NiSi (Pmmn), (001) facet, Ni-terminated, with Si beneath | r²SCAN | surface energy σ 1.7 J/m²
ordered Hf0.5Ti0.5O2 (P2/c), substitutional Cr on the Hf site (Cr_Hf) | r2SCAN with HSE06 band edges (remark: further charges may be stable) | zero-phonon energy for electron capture at a centre of charge 0 3.02 eV | relaxation energy E_rel (electron capture, initial charge 0) 1.05 eV | average phonon energy ⟨ħω⟩ for electron trapping at a defect of charge 0 73 meV | lower limit of the Huang-Rhys parameter for electron capture at q = 0 14.3 | classical energy barrier to non-radiative electron capture by the defect in charge state 0 0.93 eV | vertical emission energy for radiative electron capture by the 0 state 1.97 eV
Cd3SeS2 (Fdd2), S antisite on the Cd site (S_Cd), site multiplicity 16, Wyckoff letter b, coordinates 0.01, 0.08, 0.5 | r2SCAN+rVV10 with HSE06 band edges | zero-phonon energy for electron capture at a centre of charge +1 1.36 eV | relaxation energy E_rel (electron capture, initial charge +1) 0.66 eV | average phonon energy ⟨ħω⟩ for electron trapping at a defect of charge +1 22 meV | lower limit of the Huang-Rhys parameter for electron capture at q = +1 30.2 | classical energy barrier to non-radiative electron capture by the defect in charge state +1 0.19 eV | vertical emission energy for radiative electron capture by the +1 state 0.70 eV
Zn3AuIr2 (Cmmm), (110) facet, terminated by half a plane of Au, with Zn beneath | r²SCAN | surface relaxation Δz of the outer Au atoms (relative to the slab center, outward positive) -0.10 Å
Ni4Ti3P4 (Pm), (001) facet, Ti-terminated, with P, Ni, Ni, P, Ti and Ti beneath | r²SCAN | WF 3.7 eV
ScInO3 (R-3), (01-12) surface, ending in 2 O over ScIn, from the bulk band edges | r²SCAN | VBM depth below vacuum 6.2 eV
rock salt MgO, substitutional Na on the Mg site (Na_Mg) | r2SCAN with HSE06 band edges (remark: further charges may be stable) | FWHM at 300 K of the luminescence from electron capture by a centre of charge 0 0.70 eV
ordered zinc blende In0.5Ga0.5As, Pd_i migration, neutral charge state | RPA+ on HSE06's orbitals (remark: The program warned of gap_may_close) | Em in the (0 0 1) plane 0.20 eV
InGa3N4 (Cm), neutral N vacancy, site 2a at 0.43 0 0.74, N-rich | r²SCAN | defect formation energy without geometry optimisation 2.10 eV
D023 Pd3Mn, (101) facet, Pd-terminated, with Pd, Pd, Pd and Pd beneath and, on the other side, Mn-terminated, with Pd and Mn beneath | r²SCAN | surface energy averaged over both terminations 1.84 J/m² | isotropic part of the mean tensile surface stress 1.5 N/m
TaAg3S4 (P-43m), substitutional W on the Ta site (W_Ta), growth conditions most conducive to defect formation | r2SCAN+rVV10 with HSE06 band edges | defect formation energy at mid-gap 1.83 eV
sinoite (Si2N2O), C–C complex (C_N–C_N) | PBE0 | Eb (C_N^{+} + C_N^{+} -> (C_N–C_N)^{2+}, positive = bound) 0.96 eV | Eb (C_N^{0} + C_N^{0} -> (C_N–C_N)^{0}, positive = bound) -0.02 eV | Eb (C_N^{-} + C_N^{0} -> (C_N–C_N)^{-}, positive = bound) 0.17 eV | Eb (C_N^{-} + C_N^{-} -> (C_N–C_N)^{2-}, positive = bound) -0.83 eV
tetragonal LaVO4 (I41/amd), O vacancy | r2SCAN with HSE06 band edges (remark: further charges may be stable) | E(+/0) - E_VBM 3.55 eV | E_CBM - E(+/0) 1.03 eV
HfSiO4 (I41/amd), interstitial As, in the growth that favours it most | r2SCAN with HSE06 band edges (remark: further charges may be stable) | defect formation energy at mid-gap 8.41 eV
monoclinic ZrO2 (P2_1/c), Si–Y complex (Si_Zr–Y_Zr) | r²SCAN | metastable E(-/2-) - E_VBM 4.24 eV
anatase TiO2 (I41/amd), C on O's site | r2SCAN with HSE06 band edges (remark: further charges may be stable) | emission FWHM at 300 K for hole capture in charge state -2 0.58 eV
AlNb0.9Ta0.1O4 (C2/m), random alloy | HSE06 | calculated electronic band gap Eg with SOC included 5.12 eV | calculated minimum direct band gap 5.39 eV | calculated band gap bowing parameter 0.82 eV
In4IrSr (Pmma), (101) facet, terminated by half a plane of In, with Sr beneath | r²SCAN | tensile surface stress τ averaged over in-plane directions 0.9 N/m
Sc2SbTe (P4/mmm), (110) facet, Sc2SbTe-terminated, with Sc2SbTe beneath | r2SCAN+rVV10 | tensile surface stress τ averaged over in-plane directions 1.7 N/m
AlCdAsSe (R3m), (11-20) facet, AlCdAsSe-terminated, with AlCdAsSe beneath | r2SCAN+rVV10 | surface energy σ 0.7 J/m²
Mg2Si2As3P (C2), As vacancy defect (Vac_As), Wyckoff site 2a, x = 0, y = 0.7, z = 0 | DD-RSH-CAM | E(0/-) - E_VBM 1.10 eV | E_CBM - E(0/-) 0.87 eV
DyPSe3S (P-1), substitutional Br on the Se site (Br_Se), 2i site, fractional coordinates 0.43, 0.26, 0.38, growth regime where this defect forms most readily | r2SCAN+rVV10 with HSE06 band edges | defect formation energy at mid-gap 1.11 eV
diamond cubic Si (Fd-3m), C–Cl complex (C_Si–Cl_i) | HSE06 (remark: the host may rearrange around C_Si–Cl_i(0)) | E(+/0) - E_VBM 0.94 eV | E_CBM - E(+/0) 0.20 eV | E(0/-) - E_VBM 1.11 eV | E_CBM - E(0/-) 0.03 eV
Cu2CdSiSe3S (Cm), Li on Cd's site | HSE06 | E(0/-) - E_VBM 0.08 eV | E_CBM - E(0/-) 1.60 eV